Computed values

* full-Heusler LiIrGa2, (001) in-plane biaxial strain of +3%, no out-of-plane cell relaxation: r2SCAN meta-GGA density of states within about 0.2 eV of the Fermi level 0.393 states/eV per atom, mean Fermi velocity 8.172 10⁵ m/s, energy relative to the unstrained cell 20.02 meV/atom, mean in-plane stress, positive in tension 7.466 GPa
* Pb1 Sn1 in P3m1, no. 156: GGA-PBE density of states within about 0.2 eV of the Fermi level 0.454 states/eV per atom